DFT results

## Al2(C8H22N2)(PO4)2F2 [P-1]
r²SCAN+D4 results
shear modulus of elasticity: 9 GPa
Young's modulus E: 22 GPa

## La$_2$Pd$_2$Al [C2/c]
r2SCAN results
shear modulus of elasticity: 25 GPa
Young's modulus E: 69 GPa

## La$_3$GaO$_6$ [Cmc2$_1$]
r²SCAN+rVV10 results
shear modulus of elasticity: 47 GPa
Young's modulus E: 127 GPa

## CdIn2SnAs4 [I-42m]
r²SCAN+rVV10 results
shear modulus of elasticity: 27 GPa
Young's modulus E: 70 GPa